Calculations on Na₅GaGe₂ in P2₁/m (share: 50) with HSE06 with 50% exact exchange yield a HSE06 band gap with 50% exact exchange of 0.88 eV.
With HSE06 with 50% exact exchange, we obtain for Li4TaO5 in I4/m (share: 50) a HSE06 band gap with 50% exact exchange of 0.00 eV.